Formula & Space group & Case & Functional & Remark & Result \\
\hline
Mg5Rh6Si & Cmmm & (010) surface, 12.9 Å film & SevenNet-0 (machine-learned potential) & - & surface energy σ 1.76 J/m^2 \\
BaCu$_{2}$Si & C2/m & - & HSE06 & - & theoretical E$_{gap}$ 0.00 eV \\
(11$\bar{2}$0)-oriented NbW$_{2}$AlN$_{4}$ surface & P3m1 & 4.5 Å film & HSE06 & - & E$_{vac}$ − E$_{CBM}$ 3.21 eV \\
EuGe2-type BaSi$_{2}$ & - & neutral silicon on the barium site (Si$_{\mathrm{Ba}}$), 27-atom cell, Si-rich & HSE06 & doubtful: it includes the strain energy of another functional's geometry & formation energy E$_{f}$ 2.25 eV \\
Ag4In5 & C2/m & (100) surface, 5.0 Å film & PBEsol & - & DOS near E$_{F}$ (about ±0.2 eV) 0.441 states/eV per atom \\
(010)-oriented Pd$_{3}$AgTe surface & P2$_{1}$/m & 9.4 Å film & HSE06 & doubtful: it includes the strain energy of another functional's geometry & surface energy σ 0.72 J/m^2 \\
Cs5KBi2 & P-6m2 & Ba substituting for K, 1 in 4 & HSE06 & - & ΔE$_{sub}$ -0.23 eV \\
NbW & - & slab model of the (111) surface, about 7 Å thick, with V for the outermost Nb & r²SCAN & doubtful & vacuum work function 3.93 eV \\
CaRuAsF & P4/nmm & - & vdW-DF3-opt1 & - & DOS near E$_{F}$ (about ±0.2 eV) 0.241 states/eV per atom \\
HfTiSSe$_{3}$ & Pm & 2D slab, 1 layer & N12 & - & DOS near E$_{F}$ (about ±0.2 eV) 0.162 states/eV per atom \\
famatinite Cu$_{3}$SbS$_{4}$ & I$\bar{4}$2m & cadmium incorporated on the antimony sublattice (Cd$_{\mathrm{Sb}}$), 1 in 4 & PBEsol+DMFT & - & max. long-lived d moment (PM state) 0.013 μB; max. instantaneous d moment 0.351 μB \\
MoAl$_{5}$ & P6$_{3}$22 & tungsten incorporated on the aluminum sublattice (W$_{\mathrm{Al}}$) (site 3 of 3), 1 in 30 & PBEsol & - & ΔE$_{sub}$ 1.28 eV \\